DFT results

- cubic BaTiO$_{3}$ (#221), +1.5% strain applied along the [111] axis: PET-OMAD-S (machine-learned potential) elastic strain energy 2.579 meV/atom, stress along the uniaxial loading direction (positive for tension) 4.336 GPa
- MoS$_{2}$, 2D form, biaxially strained in plane by +0.8%: PBEsol elastic strain energy 1.711 meV/atom, average in-plane stress σ$_{2D}$ (+ tensile, − compressive) 1.354 N/m
- orthorhombic Ga$_{6}$P$_{5}$As (#25), +1.6% (100) biaxial strain: PBEsol+D3(BJ) elastic strain energy 5.749 meV/atom, mean in-plane normal stress in the tension-positive convention 2.841 GPa
- In4Se3S (P3m1), +1% biaxial strain in the (0001) plane: LDA elastic strain energy 1.426 meV/atom, mean in-plane normal stress in the tension-positive convention 0.813 GPa
- anatase TiO2 (I41/amd), +1.5% shear strain between [110] and [001]: Buckingham (force field) (remark: doubtful: the cell isn't fully relaxed) elastic strain energy 0.229 meV/atom, shear stress σ$_{s}$ 0.200 GPa
- zincblende SnC (#216), +0.8% strain applied along the [110] axis: PET-MAD-S 1.6 (machine-learned potential) elastic strain energy 0.666 meV/atom, stress along the uniaxial loading direction (positive for tension) 1.681 GPa
- rhombohedral CuAgBr$_{2}$ (#160), -2% strain applied along the [0001] axis: PET-OMat-S (machine-learned potential) elastic strain energy 1.117 meV/atom, stress along the uniaxial loading direction (positive for tension) -0.664 GPa
- CuFePt2F12 (P-1), -1.5% uniaxial strain along [100]: MACE-MPA-0 (machine-learned potential) elastic strain energy 0.371 meV/atom, stress along the uniaxial loading direction (positive for tension) -0.565 GPa
- rhombohedral Zn$_{5}$SSe$_{4}$ (#160), (0001)-plane biaxial strain: +1%, cell clamped out of plane: Stillinger-Weber (force field) elastic strain energy 2.143 meV/atom, mean in-plane normal stress in the tension-positive convention 1.522 GPa
- rhombohedral Pt$_{4}$Au$_{3}$ (#160), +3% strain applied along the [0001] axis: PET-OMat-S (machine-learned potential) elastic strain energy 5.856 meV/atom, stress along the uniaxial loading direction (positive for tension) 3.848 GPa
- InAlPAs (P3m1), +1% biaxial strain in the (0001) plane: LDA elastic strain energy 2.292 meV/atom, mean in-plane normal stress in the tension-positive convention 1.510 GPa
- ZrTaNb4N6 (P3m1), +0.75% biaxial strain in the (0001) plane: PET-MAD-S 1.6 (machine-learned potential) elastic strain energy 2.290 meV/atom, mean in-plane normal stress in the tension-positive convention 4.470 GPa
- rhombohedral InGaZnO$_{4}$ (#160), +2.4% strain applied along the [11$\bar{2}$0] axis: PET-MAD-S 1.6+D3(BJ) (machine-learned potential) elastic strain energy 3.154 meV/atom, stress along the uniaxial loading direction (positive for tension) 3.652 GPa
- tetragonal RuO$_{2}$ (#136), -1.2% (001) biaxial strain: PET-MAD-S 1.6 (machine-learned potential) elastic strain energy 3.837 meV/atom, mean in-plane normal stress in the tension-positive convention -5.020 GPa
- rhombohedral MgZnO$_{2}$ (#166), (0001)-plane biaxial strain: +2%, cell clamped out of plane: CHGNet 0.3.0 (machine-learned potential) elastic strain energy 8.765 meV/atom, mean in-plane normal stress in the tension-positive convention 6.747 GPa
- rhombohedral Fe$_{4}$Co (#166), (0001)-plane biaxial strain: -3.6%, cell clamped out of plane: PET-MAD-S 1.6 (machine-learned potential) elastic strain energy 60.93 meV/atom, mean in-plane normal stress in the tension-positive convention -31.30 GPa
- rhombohedral ZnS (#160), +4.5% shear, axes [11$\bar{2}$0] and [0001]: Stillinger-Weber (force field) elastic strain energy 2.748 meV/atom, shear stress σ$_{s}$ 1.037 GPa
- trigonal NiCo$_{2}$SiGe (#156), +6.75% shear, axes [11$\bar{2}$0] and [0001]: PET-MAD-S 1.6 (machine-learned potential) elastic strain energy 11.04 meV/atom, shear stress σ$_{s}$ 4.323 GPa
- tetragonal HfTiZr$_{2}$O$_{8}$ (#121), +2.25% (001) biaxial strain: PBEsol+U elastic strain energy 16.99 meV/atom, mean in-plane normal stress in the tension-positive convention 10.75 GPa
- tetragonal In$_{3}$SbP$_{2}$ (#119), (110)-plane biaxial strain: -1.5%, cell clamped out of plane: PET-OMat-S (machine-learned potential) elastic strain energy 4.670 meV/atom, mean in-plane normal stress in the tension-positive convention -1.746 GPa
- monoclinic Cu$_{3}$In$_{2}$AlO$_{6}$ (#12), +4.5% (010) biaxial strain: PBE (remark: doubtful: it includes the strain energy of another functional's geometry) elastic strain energy 26.83 meV/atom
- rhombohedral Al$_{5}$P$_{3}$As$_{2}$ (#160), -1% strain applied along the [0001] axis: GFN1-xTB (tight binding) elastic strain energy 0.755 meV/atom, stress along the uniaxial loading direction (positive for tension) -1.135 GPa
- tetragonal Ca$_{3}$BN$_{3}$ (#123), +2.25% strain applied along the [100] axis: PET-OMat-S (machine-learned potential) elastic strain energy 3.124 meV/atom, stress along the uniaxial loading direction (positive for tension) 3.036 GPa
- rhombohedral InGa$_{2}$AlO$_{6}$ (#146), (0001)-plane biaxial strain: +2.4%, cell clamped out of plane: PBEsol elastic strain energy 17.52 meV/atom, mean in-plane normal stress in the tension-positive convention 11.38 GPa